an adlayer of CH3CH(CH3)O on Al-terminated γ-TiAl(110), 1.37 nm² cell by rev-vdW-DF2 (remark: the surface itself rearranges; at best metastable in rev-vdW-DF2; may be far too high, as forms that rebuild the surface were set aside) → electron work function at a surface coverage of 8.8 nm⁻² 2.67 eV, Δq_Bader per adsorbate (mean, negative for electron gain) at 8.8 nm⁻² -0.96 e
gas-phase electron-impact dissociative ionization e + Mn2(CO)10 → Mn(CO)5⁺ + Mn(CO)5 + 2e by B2GP-PLYP-D3(BJ)//ωB97X-D3(BJ) (remark: this method's mean absolute error is over its lab check's limit; the double hybrid and the other functionals disagree) → reaction threshold energy from thermochemistry at 0 K 10.54 eV
AlCl3 on an otherwise clean Pd(111) surface, molecular adsorption, coverage 0.95 nm⁻² by RPA@PBEsol//r2SCAN+rVV10 (remark: not checked against measurements; counts from the monomer, though the vapour can be largely dimers) → adsorption energy (negative if bound) -1.76 eV
pristine Ru(0001), (cyclopentadienyl)trimethoxohafnium adsorbed on a full inhibitor layer of acetic acid (bound by AcOH → C2H3O2* + ½ H2; 7.6 per nm²), less one molecule per cell,, slab cell with a surface area of 1.57 nm² by transition-state theory on r2SCAN+rVV10 (remark: not checked against measurements; with estimated vibrations) → Ea(molecular desorption, 250 °C) in the Arrhenius rate law 0.77 eV, lg(A/s⁻¹) for desorption of the undissociated molecule, T = 250 °C 18.3, log10 of the molecular desorption rate constant in s⁻¹ at 150 °C 9.2, log10 of the molecular desorption rate constant in s⁻¹ at 250 °C 11.0, log10 of the molecular desorption rate constant in s⁻¹ at 350 °C 12.1
monoclinic HfO2 (P21/c), C on O's site next to interstitial H, charge 0, spin 1/2, on the O site with 3 Hf at a mean 2.08 Å, about C1 symmetry, nucleus: O with 3 Hf at 2.05 to 2.13 Å, 2.86 Å from the atom with the most spin by PBEsol on HSE06 geometries (remark: this charge is never the stable one) → ¹⁷O Fermi contact term -10.1 MHz, anisotropic part b of the ¹⁷O hyperfine interaction (A∥ = a_iso + 2b) -5.66 MHz, e²qQ/h for ¹⁷O -0.64 MHz, atomic spin population (Voronoi partitioning) 0.041 electrons
InGaZnO4 (#10), vacancy–W defect pair (V_{Ga}–W_{In}), ordered cations, ground-state configuration in each charge state by DD-r2SCAN (remark: the supercell may bias an open shell's anisotropy; not checked against measurements) → lowest of the three principal elastic dipole components, charge +2, Fermi level pinned to the VBM (positive = lattice dilation) -0.7 eV, middle eigenvalue of the elastic dipole tensor, charge state +2, EF at the valence band maximum (positive for lattice expansion) 2.9 eV, highest principal component of the elastic dipole tensor, P_max (charge state +2, Fermi level at the valence band maximum, positive for expansion of the host) 11.5 eV
wz-AlN with a cation-site B concentration of 16.7%, (0001) layer under equibiaxial strain of +2%, one Al40B8N48 special quasi-random cell, domain-wall-free polarity inversion through the h-BN-like layered structure by r2SCAN+rVV10 (remark: not checked against measurements) → energy barrier for polarization reversal 290.8 meV per formula unit, E_reversed − E_initial (dopants fixed in place) 0.3 meV per formula unit
Si2Cl6 adsorbed on 4H-SiC(0001), with one H on each top Si atom, coverage 1.02 per nm², intact by r2SCAN+rVV10 → net Bader charge of the adsorbate -0.01 e, shift in the local vacuum level above the surface upon adsorption -0.04 eV
wurtzite ZnO with Al on 12.5% of the cation sites and compensating vacancies on 6.25% of the cation sites, stress-free, one quasi-random Zn39Al6O48 cell, single domain by DFT (LDA) (remark: the same calculation in r2SCAN+rVV10 missed its lab check) → piezoelectric charge coefficient (d33) 13.3 pm/V, piezoelectric charge coefficient (d31) -6.5 pm/V, piezoelectric charge coefficient (d15) -12.8 pm/V, thin-film piezoelectric coefficient d33,f along c, substrate-clamped 6.75 pm/V
amorphous InZnO_x (In/Zn = 1/1), O atom (bonded to 2 In and 2 Zn at 1.97 to 2.30 Å), pristine, quenched model 4 by HSE06 on r2SCAN geometries (remark: such values missed their lab check; a learned potential made the glass) → oxygen-17 quadrupolar coupling C_Q 2.19 MHz
bare Mo(110), tetrakis(dimethylamido)zirconium adsorbed, 1.12 nm² cell by transition-state theory on optB88-vdW//r2SCAN+rVV10 (remark: not checked against measurements; crowded by its periodic images) → Ea(molecular desorption, 250 °C) in the Arrhenius rate law 3.40 eV, log10 of the molecular desorption rate constant in s⁻¹ at 150 °C -17.0, log10 of the molecular desorption rate constant in s⁻¹ at 250 °C -9.3, log10 of the molecular desorption rate constant in s⁻¹ at 350 °C -4.0, log10 of the molecular desorption rate constant in s⁻¹ at 450 °C -0.3
Si-C cleavage by HF2⁻(aq) in Si(CH2SiH3)2(OH)-CH2SiH3 (cluster model for SiC or SiCO), plus 3 explicit H2O, etchant conc. 1 M, proceeding associatively by ωB97M-V/C-PCM//B3LYP-D4 (remark: this method missed its lab check) → activation free energy at 25 °C (largest rise from the reactants or any earlier minimum) 148.7 kJ mol⁻¹, decadic logarithm of the Eyring–Polanyi rate per bond in s⁻¹ at 25 °C with etchant at 1 mol dm⁻³ -13.3
alpha-quartz SiO2, Si-site B, charge 0, spin 1/2, about C1 symmetry, nucleus: Si with 4 O at 1.60 to 1.66 Å, 1.66 Å from the atom with the most spin by DD-PBE0 on HSE06 geometries (remark: the isotropic part lacks core polarization) → Fermi-contact hyperfine coupling a for silicon-29 41.5 MHz, ²⁹Si anisotropic hyperfine parameter b (with A∥ = a + 2b) -0.74 MHz
a-Al2O3 with a surface OH coverage of 7.2 per nm², reaction [C6H4N3]* + Mo(CO)6 → [C6H4N3]Mo(CO)5* + CO at a full inhibitor layer of benzotriazole (bound by benzotriazole + OH* → C6H4N3* + H2O; 3.6 per nm²), slab cell with a surface area of 1.11 nm² by optB88-vdW//r2SCAN+rVV10 (remark: not checked against measurements; one patch of a glass that a learned potential made; the slab has a lower form) → ETS − E(separated reactants) 0.94 eV, ETS − EIS, with the adsorbed state as initial state (IS) 1.69 eV, adsorbed-product state energy with respect to the isolated reactants 0.04 eV, ΔE_rxn (separated reactants → separated products) 0.29 eV
initially bare Si(100), with buckled dimers (p(2×2)), after adding 10.2 Cl per nm², one impact of a neutral 25 eV Ar atom, incident along the normal, aimed at a point 0.1 Å from the highest atom, which is Cl, on a line that passes 0.10 Å from Cl 1.0 Å above the top and 1.68 Å from Si at the top, slab at 0 K by r2SCAN molecular dynamics (remark: not checked against measurements; one trajectory, not a mean) → final kinetic energy of the scattered Ar atom 0.10 eV, final-to-initial energy ratio of scattered Ar 0.4 %, exit angle of the scattered Ar from the surface normal 70 °, angle between the incoming and outgoing velocity vectors of the reflected argon 110 °
gaseous InMe3(SMe2), name: (dimethyl sulfide)trimethylindium by r2SCAN-D4//ωB97X-D3(BJ) (remark: not checked against measurements) → vertical ionisation energy (VIE) 8.03 eV, adiabatic ionisation potential (AIP) 7.14 eV